Calculated properties

Q: What does WC give for Pd4Zn2CdSn (space group P4/mmm)?
A: The density of states within about 0.2 eV of the Fermi level is 0.391 states/eV per atom.

Q: What does optB88-vdW give for Y2InAl (space group Amm2)?
A: The density of states within about 0.2 eV of the Fermi level is 0.926 states/eV per atom.

Task: estimate the DFT-PBEsol result for tetragonal Hf₂MoPd (space group P4/mmm, No. 123).
Answer: density of states within about 0.2 eV of the Fermi level 0.663 states/eV per atom, mean Fermi velocity 4.127 10⁵ m/s, shear modulus (Hill average) 64.94 GPa, Young's modulus (Hill average) 172.8 GPa, elastic constant C11 267.3 GPa and elastic constant C12 135.1 GPa

Q: What does AM05 give for tetragonal Hf₂PdCu₂ (space group I4/mmm, No. 139)?
A: The density of states within about 0.2 eV of the Fermi level is 0.896 states/eV per atom.

Q: What does sX-LDA give for cubic HfZr₃O (space group Pm3̄m, No. 221)?
A: The density of states within about 0.2 eV of the Fermi level is 0.641 states/eV per atom.

Q: What does DFT-PBEsol give for tetragonal AgNiGaAl (space group P4mm, No. 99)?
A: The density of states within about 0.2 eV of the Fermi level is 0.263 states/eV per atom, the mean Fermi velocity is 8.414 10⁵ m/s, the shear modulus (Hill average) is 31.45 GPa, the Young's modulus (Hill average) is 87.06 GPa, the elastic constant C11 is 170.8 GPa and the elastic constant C12 is 102.9 GPa.

Task: estimate the WC result for tetragonal ScZrTi₂P₂ (space group I4mm, No. 107).
Answer: density of states within about 0.2 eV of the Fermi level 0.757 states/eV per atom

Q: What does r2SCAN+rVV10 give for monoclinic NbWSe₄ (space group Cm, No. 8) (cell parameters taken from NbWTe₄)?
A: The density of states within about 0.2 eV of the Fermi level is 0.474 states/eV per atom.